Calculated properties

- h-BN (P63/mmc), Mg on B's site next to Mg on B's site, at the measured lattice, charge -1, spin 1/2, about C1 symmetry, nucleus: B with 3 N at 1.38 to 1.46 Å, 1.38 Å from the atom with the most spin: DFT-HSE06 (remark: this charge is never the stable one; in a test radical the isotropic part was over 25% off the all-electron value) boron-11 hyperfine tensor eigenvalue closest to zero -17.9 MHz, boron-11 HFC principal value (second largest in magnitude) -30.1 MHz, boron-11 HFC principal value (largest in magnitude) -35.6 MHz, core polarisation term of the ¹¹B isotropic HFCC 3.29 MHz